Computed values

r2SCAN meta-GGA run on TaNi₃Pt₄ (1 0 1) (space group I4/mmm, #139), Pt-terminated, with Ta beneath and, on the other side, Ni-terminated, with Pt, Ni, Pt and Ni beneath finished: mean surface energy = 2.49 J/m², mean tensile surface stress averaged over directions = 1.9 N/m
r2SCAN+rVV10 run on InIrSe3 (space group R-3), (0001) surface, ending in 3 Se over Ir and, on the other side, ending in In over 3 Se finished: mean surface energy = 0.50 J/m², mean tensile surface stress averaged over directions = 0.5 N/m
r2SCAN meta-GGA run on ZrTi3N4 (space group Pm-3m), (210) surface, ending in Ti2N2 over ZrTiN2 and, on the other side, ending in ZrTiN2 over Ti2N2 finished: mean surface energy = 2.12 J/m², mean tensile surface stress averaged over directions = 1.5 N/m
r2SCAN meta-GGA run on Ti₆Ga₂O (1 1 1) (space group Fm-3m, #225), O-terminated, with Ti₃Ga beneath and, on the other side, Ti₃Ga-terminated, with Ti₃Ga beneath finished: mean surface energy = 1.89 J/m², mean tensile surface stress averaged over directions = 1.0 N/m